{"formula": "α-cristobalite SiO2(101) with 4.9 single silanols per nm²", "case": "ordered monolayer of the aminosilane C16H21NSi (O-H* + R-SiMe2(NMe2) → O-SiMe2R* + HNMe2, R = biphenyl-4-yl), 2.45 molecules per nm², 2 per cell", "xc": "BEEF-vdW on rev-vdW-DF2 geometries", "remark": "not checked against measurements", "per-molecule reaction energy ΔEr (from the uncoated surface and gaseous reactant, ΔEr < 0 favorable) [eV]": -1.20}
{"formula": "gaseous PtCl(CO)", "case": "name: carbonylchloroplatinum", "xc": "PBE0-D3(BJ)//ωB97X-D3(BJ)", "remark": "not checked against measurements", "IE_v [eV]": 10.21, "adiabatic ionization potential [eV]": 9.88, "vertical EA [eV]": 3.29, "adiabatic EA [eV]": 3.48, "vertical detachment energy (VDE) of the anion [eV]": 3.61}
{"formula": "a-InZnO (In:Zn = 1:3)", "case": "Zn atom (bonded to 4 O at 1.94 to 2.06 Å), pristine structure from quench run 2", "xc": "r2SCAN with semicore states", "remark": "such values missed their lab check; a learned potential made the glass", "⁶⁷Zn NMR quadrupolar coupling parameter C_Q [MHz]": -17.8}
{"formula": "orthorhombic Tl5Y3", "sg": "Cmcm", "case": "geometry optimized at the r²SCAN level, axis convention b < a < c", "xc": "HSE06 + Boltzmann transport with a constant mean free path", "remark": "not checked against measurements", "three-axis-averaged transverse orbital Δρ/ρ(0) at Bℓ = 100 T nm (ℓ the mean free path) [%]": 4.8, "three-axis-averaged transverse orbital Δρ/ρ(0) at Bℓ = 1000 T nm (ℓ the mean free path) [%]": 79, "orbital LMR at B × MFP = 100 T nm (mean of three axes) [%]": 2.1, "orbital LMR at B × MFP = 1000 T nm (mean of three axes) [%]": 24}